Crystal & Space group & Case & Theory & Result & expt. \\
\hline
PbZn$_{2}$AuBa & I4mm & - & r²SCAN & mass density 8.926 g/cm³; average distance from each atom to its closest neighbor 2.854 Å; cell parameter a 4.702 Å; unit-cell parameter c 11.31 Å; avg. NN distance at the Pb site (5 neighbors) 2.849 Å & - \\
Hg$_{2}$Cd$_{3}$S$_{3}$Te$_{2}$ & I$\bar{4}$m2 & - & PBEsol & mass density 6.338 g/cm³; average distance from each atom to its closest neighbor 2.608 Å; cell parameter a 4.341 Å; unit-cell parameter c 30.30 Å; avg. NN distance at the Hg site (4 neighbors) 2.682 Å & - \\
CuPd$_{2}$Sn & P4/mmm & - & r²SCAN & mass density 10.69 g/cm³; average distance from each atom to its closest neighbor 2.768 Å; cell parameter a 4.011 Å; unit-cell parameter c 3.816 Å; avg. NN distance at the Sn site (12 neighbors) 2.791 Å & CuPd2Sn (cabriite, Pmmm): density = 10.7 g/cm³ (calculated from measured cell, X-ray) \\
Ga$_{3}$NiPdPtZr$_{3}$ & P$\bar{6}$2m & - & r²SCAN & mass density 9.217 g/cm³; average distance from each atom to its closest neighbor 2.630 Å; cell parameter a 7.080 Å; unit-cell parameter c 6.997 Å; avg. NN distance at the Ga site (12 neighbors) 2.890 Å & - \\
CO2 & P42/mnm & started as P41212 & r2SCAN+rVV10 & mass density 1.806 g/cm³; average distance from each atom to its closest neighbor 1.161 Å; unit-cell parameter c 4.602 Å; minimum distance from C to any other atom 1.161 Å & CO2 (solid, Pa-3): density = 1.56 g/cm³ (solid) \\
Y$_{4}$SeTe$_{2}$ & R$\bar{3}$m & - & r²SCAN & mass density 5.624 g/cm³; average distance from each atom to its closest neighbor 3.003 Å; cell parameter a 4.099 Å; unit-cell parameter c 42.00 Å; avg. NN distance at the Te site (6 neighbors) 3.099 Å & - \\
CeCu2Pb2 & I4/mmm & - & PBEsol & mass density 10.25 g/cm³; average distance from each atom to its closest neighbor 2.772 Å; cell parameter a 4.451 Å; unit-cell parameter c 11.15 Å; avg. NN distance at the Pb site (5 neighbors) 2.657 Å & - \\
PtHf$_{3}$Se$_{8}$ & P$\bar{1}$ & P$\bar{1}$ configuration & rev-vdW-DF2 & mass density 7.816 g/cm³; average distance from each atom to its closest neighbor 2.609 Å; cell parameter a 7.197 Å; b lattice parameter 7.362 Å; unit-cell parameter c 11.50 Å & - \\
Pb$_{7}$Se$_{3}$Te$_{4}$ & R$\bar{3}$m & R$\bar{3}$m-type order, 29% pairs of dissimilar atoms & r²SCAN & mass density 8.028 g/cm³; average distance from each atom to its closest neighbor 3.171 Å; cell parameter a 4.513 Å; unit-cell parameter c 77.31 Å & - \\
Mg$_{4}$P$_{2}$ClI & R$\bar{3}$m & - & r²SCAN & mass density 3.051 g/cm³; average distance from each atom to its closest neighbor 2.692 Å; cell parameter a 3.935 Å; unit-cell parameter c 39.14 Å; mean radius of the first coordination shell around the magnesium site 2.696 Å & - \\
Ga$_{2}$GeS$_{5}$ & Cmcm & - & r²SCAN & mass density 3.031 g/cm³; average distance from each atom to its closest neighbor 2.264 Å; cell parameter a 5.258 Å; b lattice parameter 14.96 Å; unit-cell parameter c 10.37 Å; mean radius of the first coordination shell around the sulfur site 2.514 Å & - \\
ordered Ga$_{0.5}$Al$_{0.5}$As & C2/m & - & r²SCAN & mass density 4.377 g/cm³; average distance from each atom to its closest neighbor 2.464 Å; cell parameter a 13.58 Å; b lattice parameter 4.019 Å; unit-cell parameter c 6.957 Å; conventional unit-cell parameter β 99.86 degrees & - \\